DFT results

At the HSE06@PBE level, monoclinic indium gallium oxide InGa$_{3}$O$_{6}$ in Cm, no. 8 (pressure: 6 GPa) shows a calculated energy gap of 3.61 eV. As measured, (In0.25Ga0.75)2O3 (alloy) has a band gap of 4.55 eV (PLD film).

At the HSE06@PBE level, monoclinic Si$_{3}$C$_{5}$ in Cm, no. 8 (remark: doubtful: the step to a band edge, which was taken from another method's bands, may not hold here) shows a calculated energy gap of 0.98 eV.